First-principles data

| compound | system | method | remark | effective U for charge state +1 [eV] |
|---|---|---|---|---|
| carbon interstitial near the interface of nitrided SiO$_{2}$ on polar 4H-SiC surfaces | 5.6 Å into the amorphous SiO2 from interface 1, the Si face, (0001), of 4H-SiC against nitrided SiO2, bonded to 1 O + 1 Si at charge +2, bonded to 1 O + 2 Si at charge -1 | HISS | one site in one model; includes a wider rearrangement of the stack; not converged with the cell's size; the same calculation in HSE06 missed its lab check | 0.15 |